First-principles data

an independent-particle absorption spectrum (r2SCAN+rVV10, shifted to HSE06's gap) run on CsIn3S5 (P2_1/c) finished: optical absorption edge taken at α = 1 μm⁻¹ = 3.13 eV, IPA birefringence Δn(0) in the static limit = 0.083, polarization anisotropy of the absorption onset = 0.19 eV, static refractive index in the independent-particle approximation = 2.15, IPA optical dielectric constant = 4.60, theoretical energy of the absorption threshold above the fundamental gap = 0.09 eV
r2SCAN+rVV10 with independent particles and HSE06's gap, where absorption reaches 1 per μm run on Zn5O8H8Br6 (P-1) (remark: by direct transitions alone, 0.09 eV above the indirect gap) finished: optical absorption edge taken at α = 1 μm⁻¹ = 2.47 eV
r2SCAN with independent particles and HSE06's gap, where absorption reaches 1 per μm run on SiAs5 (P2/m), gap: HSE06, wavelength: 589, thickness: 500 (remark: by direct transitions alone, 0.24 eV above the indirect gap) finished: optical absorption edge taken at α = 1 μm⁻¹ = 1.16 eV
r2SCAN with independent particles and G0W0's gap, where absorption reaches 1 per μm run on BaMg2P2 (P-3m1) (remark: by direct transitions alone, 0.68 eV above the indirect gap) finished: optical absorption edge taken at α = 1 μm⁻¹ = 2.83 eV
an independent-particle absorption spectrum (r2SCAN, shifted to HSE06's gap) run on KYZr2Te6 (P-31m) (remark: by direct transitions alone, 0.59 eV above the indirect gap) finished: optical absorption edge taken at α = 1 μm⁻¹ = 1.40 eV
r2SCAN with independent particles and HSE06's gap, where absorption reaches 1 per μm run on aluminum telluride (Al2Te3) (Cmc2_1), gap: HSE06, wavelength: 589, thickness: 500 (remark: 1.42 eV above the gap) finished: optical absorption edge taken at α = 1 μm⁻¹ = 2.13 eV
r2SCAN+rVV10 with independent particles and HSE06's gap, where absorption reaches 1 per μm run on TeSeO4 (Cc), gap: HSE06, wavelength: 589, thickness: 500 (remark: by direct transitions alone, 0.14 eV above the indirect gap) finished: optical absorption edge taken at α = 1 μm⁻¹ = 4.32 eV
r2SCAN with independent particles and HSE06's gap, where absorption reaches 1 per μm run on ZnTaNbO6 (P1), gap: HSE06, wavelength: 589, thickness: 500 (remark: by direct transitions alone, 0.25 eV above the indirect gap) finished: optical absorption edge taken at α = 1 μm⁻¹ = 5.44 eV
r2SCAN with independent particles and G0W0's gap, where absorption reaches 1 per μm run on Sn23O44 (C2/m) (remark: by direct transitions alone, 1.87 eV above the indirect gap) finished: optical absorption edge taken at α = 1 μm⁻¹ = 3.65 eV
r2SCAN+U with independent particles and r2SCAN+U's gap, where absorption reaches 1 per μm run on CaCu3O4 (Pm-3n) (remark: by direct transitions alone, 0.42 eV above the indirect gap) finished: optical absorption edge taken at α = 1 μm⁻¹ = 1.25 eV
r2SCAN with independent particles and HSE06's gap, where absorption reaches 1 per μm run on W15Te6Se10S14 (P-6) finished: optical absorption edge taken at α = 1 μm⁻¹ = 1.16 eV
r2SCAN+U with independent particles and r2SCAN+U's gap, where absorption reaches 1 per μm run on orthorhombic tin tungstate (remark: by direct transitions alone, 0.59 eV above the indirect gap) finished: optical absorption edge taken at α = 1 μm⁻¹ = 2.19 eV